DFT results

Formula; Case; Method; Remark; Result
reaction Ir(cod)(Cp)* → Ir(cyclo[CCH2CH2CHCHCH2CH2CH])(Cp)* + H* on Ir(111) precovered with 5.6 CO per nm²; 1.61 nm² cell, cod: 1,5-cyclooctadiene; harmonic transition-state theory on optB88-vdW//rev-vdW-DF2; "the same calculation in rev-vdW-DF2 missed its lab check on clean surfaces' barriers; may be too fast, as any rise to the separated fragments isn't counted"; "base-10 logarithm of the forward reaction rate constant in s⁻¹ at 200 °C 5.7; base-10 logarithm of the forward reaction rate constant in s⁻¹ at 300 °C 7.0; base-10 logarithm of the forward reaction rate constant in s⁻¹ at 400 °C 7.9"
reaction Al(iPr-amd)I* → Al(iPr-amd)* + I* on Al/Cu-terminated θ-CuAl2(101); iPr-amd: N,N'-diisopropylacetamidinate; harmonic transition-state theory on rev-vdW-DF2; this method missed its lab check on barriers; "base-10 logarithm of the forward reaction rate constant in s⁻¹ at 200 °C 12.9; base-10 logarithm of the forward reaction rate constant in s⁻¹ at 300 °C 13.1; base-10 logarithm of the forward reaction rate constant in s⁻¹ at 400 °C 13.1; log10 of the reverse rate constant in s⁻¹ at 300 °C, per site at unit coverages 12.5"
surface reaction C2H5(ads) + O(ads) → CH3CH(ads) + OH(ads) on Rh(100); -; harmonic transition-state theory on RPBE//rev-vdW-DF2; -; "log10 of the forward rate coefficient in s⁻¹ per surface site at 200 °C, for unit coverages of the reactants 4.6; log10 of the forward rate coefficient in s⁻¹ per surface site at 300 °C, for unit coverages of the reactants 5.9; log10 of the forward rate coefficient in s⁻¹ per surface site at 400 °C, for unit coverages of the reactants 6.9; log10 of the reverse rate constant in s⁻¹ at 300 °C, per site at unit coverages 2.9"
dissociation of adsorbed CH3OH into CH2OH* and H* on Ru(0001) bearing 1.3 1,5-cyclooctadiene per nm²; 1.59 nm² cell, cod: 1,5-cyclooctadiene; harmonic transition-state theory on RPBE//rev-vdW-DF2; -; "base-10 logarithm of the forward reaction rate constant in s⁻¹ at 200 °C 3.5; base-10 logarithm of the forward reaction rate constant in s⁻¹ at 300 °C 5.0; base-10 logarithm of the forward reaction rate constant in s⁻¹ at 400 °C 6.0; log10 of the reverse rate constant in s⁻¹ at 300 °C, per site at unit coverages 5.6"
conversion of the ring species cyclo[C(CHC)CHCHCHCH]* to cyclo[C(CC)CHCHCHCH]* with release of H* onto Al/Ru-terminated RuAl(110); -; harmonic transition-state theory on r2SCAN+rVV10//rev-vdW-DF2; "the same calculation in rev-vdW-DF2 missed its lab check on barriers; the slab's lower magnetic state isn't used"; "base-10 logarithm of the forward reaction rate constant in s⁻¹ at 200 °C 6.6; base-10 logarithm of the forward reaction rate constant in s⁻¹ at 300 °C 7.7; base-10 logarithm of the forward reaction rate constant in s⁻¹ at 400 °C 8.5; log10 of the reverse rate constant in s⁻¹ at 300 °C, per site at unit coverages 6.2"
transfer of one chlorine atom from NiCl2* to the surface, leaving NiCl*, on Al/Ni-terminated NiAl(110) with Ni preadsorbed at an areal density of 22.4 nm⁻²; simulation cell of 0.94 nm² in the surface plane; harmonic transition-state theory on r2SCAN+rVV10//rev-vdW-DF2; "the same calculation in rev-vdW-DF2 missed its lab check on clean surfaces' barriers; the surface itself rearranges; may include the slab's own magnetism; the layer rearranges into a higher form than its reference, and a lower one may exist; an adsorbed state may be short-lived; the saddle has no imaginary mode on a rigid slab; the program warned about an electronic state; the saddle is mainly another motion than the bond's breaking"; "base-10 logarithm of the forward reaction rate constant in s⁻¹ at 200 °C 12.3; base-10 logarithm of the forward reaction rate constant in s⁻¹ at 300 °C 12.3; base-10 logarithm of the forward reaction rate constant in s⁻¹ at 400 °C 12.3"
breakup of surface-bound CH3OH into adsorbed CH3 and OH fragments on the (110) face of molybdenum already carrying 7.1 CO per square nanometer; simulation cell of 1.12 nm² in the surface plane; harmonic transition-state theory on optB88-vdW//rev-vdW-DF2; "the same calculation in rev-vdW-DF2 missed its lab check on clean surfaces' barriers; a lower path, on which other bonds change too, may exist"; "base-10 logarithm of the forward reaction rate constant in s⁻¹ at 200 °C 1.9; base-10 logarithm of the forward reaction rate constant in s⁻¹ at 300 °C 4.0; base-10 logarithm of the forward reaction rate constant in s⁻¹ at 400 °C 5.5; log10 of the reverse rate constant in s⁻¹ at 300 °C, per site at unit coverages -9.0"
elementary step Ni(CH3CH(CH3)NC(CH3)NC(CH3)CH3)_ad → Ni_ad + CH3CH(CH3)NC(CH3)NC(CH3)CH3_ad on aluminum-terminated Ni2Al3(10-11); -; harmonic transition-state theory on optB88-vdW//rev-vdW-DF2; "the same calculation in rev-vdW-DF2 missed its lab check on barriers; the barrier may be far too high, as the top wasn't joined to the reactant; no saddle, as the path falls straight to the products"; "base-10 logarithm of the forward reaction rate constant in s⁻¹ at 200 °C 9.6; base-10 logarithm of the forward reaction rate constant in s⁻¹ at 300 °C 10.0; base-10 logarithm of the forward reaction rate constant in s⁻¹ at 400 °C 10.3; log10 of the reverse rate constant in s⁻¹ at 300 °C, per site at unit coverages 9.0"